1. ScZn2Al in P4/mmm: PET-OMat-S (machine-learned potential) (remark: without LO-TO splitting) highest Γ-point phonon frequency 289 cm⁻¹
2. YLuAl2O6 in R-3: DFT-PBEsol electron effective mass m* 0.43 mₑ
3. Ca4La3YZn4 in Cm: SevenNet-0 (machine-learned potential) volume 29.9 Å3/atom
4. GeSiC in Imm2, -3% axial strain in the [100] direction: DFT (r2SCAN) (remark: without LO-TO splitting) highest Γ-point phonon frequency 699 cm⁻¹
5. Ga4AlPSb4 in R3m: r2SCAN+SOC volume 27.2 Å3/atom
6. LaNiZn4 in P-6m2: MACE-MPA-0 (machine-learned potential) volume 17.2 Å3/atom
7. ordered AgGa0.5Al0.5O2 in P-3m1: hybrid DFT (HSE06) computed minimum vertical band gap 3.823 eV
8. ordered ZnS0.25Se0.75 in P-4m2: PET-OMAD-S (machine-learned potential) volume 21.5 Å3/atom
9. Co4ZrTaSi4 in Cmmm: hybrid DFT (HSE06) electronic DOS in a window of about ±0.2 eV centered on the Fermi energy 0.290 states/eV per atom
10. Si5C in Imm2, at 4.5 GPa: DFT-PBEsol (remark: doubtful) bulk resistivity at room temperature 57.4 μΩ cm
11. ordered AlP0.75As0.25 in R3m, -1% isotropic strain within the (0001) plane: DFT (r2SCAN) computed bandgap energy 1.56 eV
12. CdBiO2I in I4mm: DFT (r2SCAN) E_f -1.18 eV/atom
13. EuMn2Sb2 in P-3m1: DFT (r2SCAN) (remark: not the ground state) electronic DOS in a window of about ±0.2 eV centered on the Fermi energy 0.757 states/eV per atom, spin polarization around the Fermi energy 22.29 %, largest on-site spin moment 6.995 μ_B
14. TaVGa in Imma, -0.5% biaxial strain in the (100) plane: DFT (r2SCAN) a 4.967 Å, unit-cell parameter b 5.024 Å, unit-cell parameter c 7.218 Å, volumetric mass density 11.12 g/cm^3, mean nearest-neighbour distance 2.640 Å, shortest bond length from V to its first coordination sphere 2.483 Å
15. VNi6Bi in P4/mmm: DFT (LDA) volume 11.8 Å3/atom
16. ordered WS0.25Te1.75 in P3m1: BEEF-vdW (remark: doubtful: the gap is so narrow that the bands may be crossed or inverted) computed minimum vertical band gap 0.118 eV
17. HfRu2B2 in I4/mmm: WC electronic DOS in a window of about ±0.2 eV centered on the Fermi energy 0.604 states/eV per atom
18. K2MgGeSe2S2 in C2: hybrid DFT (HSE06) (remark: doubtful: it includes the strain energy of another functional's geometry) K2MgGeSe4–K2MgGeS4 mixing energy (I-42m endmembers as reference) 4.951 meV per atom
19. BaMgZrSe4 in P4/nbm: DFT-PBEsol direction-averaged hole mass m_h (harmonic mean) 0.799 mₑ, G_H 11.69 GPa, polycrystalline Young's modulus (Hill) 30.39 GPa, elastic modulus C11 48.89 GPa, elastic modulus C12 8.30 GPa
20. NbW3 in P4/mmm: DFT-PBEsol (remark: without LO-TO splitting) highest Γ-point phonon frequency 263 cm⁻¹
21. ordered Ga0.5Al0.5N in P3m1: BEEF-vdW volume 11.3 Å3/atom
22. Al4NPSbAs in I-4: DFT (r2SCAN) volumetric mass density 3.720 g/cm^3, mean nearest-neighbour distance 2.153 Å, a 5.453 Å, unit-cell parameter c 10.50 Å, average distance from the Al site to the atoms in its nearest-neighbour shell 1.951 Å
23. Sc3Bi2S in C2/m: WC electronic DOS in a window of about ±0.4 eV centered on the Fermi energy 0.469 states/eV per atom
24. Mg2GaPN4 in Pmn2_1: r2SCAN+D3(BJ) (remark: doubtful) direction-averaged hole mass m_h (harmonic mean) 1.556 mₑ
25. ordered Hf0.5Zr0.5B2 in Pmma, periodic 2/2 multilayer: DFT-PBEsol volume 9.9 Å3/atom
26. Na2CoSnI6 in R3: DFT (r2SCAN) (remark: doubtful) lowest Γ-point phonon frequency excluding acoustic modes (imaginary reported as negative) 39.77 cm⁻¹
27. Ba2Cd3AgGe4 in C222: DFT (LDA) (remark: doubtful: it includes the strain energy of another functional's geometry) E_f -0.44 eV/atom
28. TaTiW2 in Imm2: DFT-PBEsol lowest Γ-point phonon frequency excluding acoustic modes (imaginary reported as negative) 130.4 cm⁻¹, electron-phonon coupling strength λ 0.456, electronic mean free path ℓ at 300 K 6.293 nm
29. MoW3O12 in P4: MACE-MPA-0 (machine-learned potential) Γ-point frequency of the computational cell's topmost phonon branch 1022 cm⁻¹
30. BaZn in Cmcm: hybrid DFT (HSE06) (remark: doubtful: it includes the strain energy of another functional's geometry) E_f -0.14 eV/atom
31. YNiHgGe2 in I-4m2, +0.75% isotropic strain within the (001) plane: DFT (r2SCAN) electronic DOS in a window of about ±0.2 eV centered on the Fermi energy 0.250 states/eV per atom, E_strain 0.973 meV per atom, average in-plane stress (σ_xx + σ_yy)/2 (tensile > 0) 0.973 GPa
32. ordered Hf0.5Ti0.5Fe2 in F-43m: GAM (remark: doubtful) volume 14.3 Å3/atom